DFT results

Compound	Space group	System	Functional	Result	experiment
AlHf₂Si	Amm2, no. 38	-	r2SCAN	density 9.54 g/cm³; energy above competing phases 51 meV/atom; cohesive energy 5.96 eV/atom; states at Fermi level 0.46 per eV per atom	-
CuInSe₄Sn	I4̄, no. 82	-	r2SCAN+rVV10	density 5.52 g/cm³; energy above competing phases 14 meV/atom; cohesive energy 3.49 eV/atom	CuInSe4Sn (tetragonal): density = 5.58 g/cm³ (calculated from X-ray cell)
Al₃Cu₈	C2/m, no. 12	-	r2SCAN+rVV10	density 7.41 g/cm³; energy above competing phases 11 meV/atom; cohesive energy 4.22 eV/atom; states at Fermi level 0.28 per eV per atom	-
In₉Rh₄Tm₁₁	Cmmm, no. 65	-	r2SCAN	density 9.86 g/cm³; energy above competing phases -61 meV/atom; states at Fermi level 0.46 per eV per atom	-
K₂S₄Zn₃	Ibam, no. 72	-	r2SCAN+rVV10	density 3.34 g/cm³; energy above competing phases -5 meV/atom; cohesive energy 3.28 eV/atom	-
P₇S₁₆SbSe₈Zn₈	Cm, no. 8	-	r2SCAN+D4	density 3.89 g/cm³; energy above competing phases 61 meV/atom	-
B₄MnMo₃	Pm, no. 6	-	r2SCAN	density 7.99 g/cm³; energy above competing phases 31 meV/atom; cohesive energy 6.09 eV/atom; states at Fermi level 0.35 per eV per atom	-
C₃Hf₂SiTa₂	R3m, no. 160	no spin	r2SCAN	density 12.30 g/cm³; cohesive energy 7.76 eV/atom; states at Fermi level 0.401 per eV per atom	-
As₂Hf₂SiTe	P4̄m2, no. 115	-	r2SCAN	density 9.21 g/cm³; energy above competing phases 273 meV/atom; cohesive energy 4.83 eV/atom; states at Fermi level 0.34 per eV per atom	-
Co7Ge	Pmm2	-	r2SCAN	density 9.15 g/cm³; energy above competing phases 54 meV/atom; cohesive energy 4.59 eV/atom; states at Fermi level 0.66 per eV per atom	-
CuGeInS₄	I4̄, no. 82	-	r2SCAN+rVV10	density 4.25 g/cm³; energy above competing phases 5 meV/atom; cohesive energy 3.85 eV/atom	CuGeInS4 (tetragonal): density = 4.09 g/cm³ (calculated from lattice parameters, X-ray)
Cu₂O₅Ru	I4mm, no. 107	-	r2SCAN+U+rVV10	density 4.01 g/cm³; energy above competing phases 142 meV/atom	-
Mg₈Pb	I4/mmm, no. 139	-	r2SCAN	density 3.21 g/cm³; energy above competing phases 31 meV/atom; cohesive energy 1.86 eV/atom; states at Fermi level 0.37 per eV per atom	-
CaCuBi	P63/mmc	-	r2SCAN	density 6.97 g/cm³; energy above competing phases 51 meV/atom; cohesive energy 3.33 eV/atom; states at Fermi level 0.03 per eV per atom	-
TiTa4S10	C2/m	-	r2SCAN+rVV10	density 6.22 g/cm³; energy above competing phases 12 meV/atom; cohesive energy 5.86 eV/atom; states at Fermi level 0.41 per eV per atom	-
tetragonal strontium nickel tungstate	-	-	r2SCAN	density 6.99 g/cm³; energy above competing phases -35 meV/atom	Sr2NiWO6 (tetragonal double perovskite, I4/m): density = 6.97 g/cm³ (powder, nanostructure, 292 K, X-ray density, nanocrystalline, 49 nm crystallites, XRD Rietveld refinement)